Simulation summary

When CdBaLi7 (space group Amm2, no. 38) is calculated with r²SCAN, the density is 2.18 g/cc, the energy relative to competing phases is 56 meV atom⁻¹, the energy of cohesion is 1.60 eV atom⁻¹ and the total density of states (TDOS) at E_F is 0.59 per eV per atom. When SnZr2H (space group I4/mcm, no. 140) is calculated with r²SCAN, the density is 7.14 g/cc, the energy relative to competing phases is 7 meV atom⁻¹, the energy of cohesion is 4.87 eV atom⁻¹ and the total density of states (TDOS) at E_F is 0.43 per eV per atom. We ran r²SCAN on SnAg2Li (space group P4/mmm, no. 123) and found that its density is 7.78 g/cc, its energy of cohesion is 2.79 eV atom⁻¹ and its total density of states (TDOS) at E_F is 0.301 per eV per atom. When PdGe2 (space group Pnnm, no. 58) is calculated with GGA-PBEsol, the density is 8.07 g/cc and the total density of states (TDOS) at E_F is 0.35 per eV per atom. When ordered Cs0.5Na0.5BeCl3 (space group C2/c, no. 15) is calculated with r2SCAN+rVV10, the density is 2.61 g/cc, the energy relative to competing phases is 38 meV atom⁻¹ and the energy of cohesion is 3.69 eV atom⁻¹. When CuLuPbS3 (space group Cmcm, no. 63) is calculated with r²SCAN, the density is 7.15 g/cc, the energy relative to competing phases is -12 meV atom⁻¹ and the energy of cohesion is 4.59 eV atom⁻¹. Experimentally, CuLuPbS3 (phase not stated) has a density of 7.124 g/cm³ (orthorhombic, calculated from X-ray cell). We ran r²SCAN on Cd2CaSb2 (space group P-3m1, no. 164) and found that its density is 5.84 g/cc, its energy relative to competing phases is -61 meV atom⁻¹ and its energy of cohesion is 2.46 eV atom⁻¹. We ran r²SCAN on CaB6 (space group Pm-3m, no. 221) and found that its density is 2.46 g/cc, its energy relative to competing phases is -144 meV atom⁻¹, its energy of cohesion is 6.08 eV atom⁻¹ and its total density of states (TDOS) at E_F is 0.01 per eV per atom. Experiment gives it a density of 2.43 g/cm³ (theoretical density).